{"compound": "Ga3Al2AsN2P2", "space_group": "Cm", "method": "PBEsol", "remark": "doubtful: the result may have an error that comes from the set-up or the analysis", "mean distance from the Ga site to its first shell of neighbours [Å]": 2.158}
{"compound": "BaSr3Ga4In4", "space_group": "Pm", "method": "r²SCAN", "mean distance from the Ga site to its first shell of neighbours [Å]": 2.838}
{"compound": "Ga5P2AsBi2", "space_group": "C2", "method": "r²SCAN", "mean distance from the Ga site to its first shell of neighbours [Å]": 2.515}
{"compound": "Ga4N3P", "space_group": "Cm", "method": "r²SCAN", "mean distance from the Ga site to its first shell of neighbours [Å]": 2.012}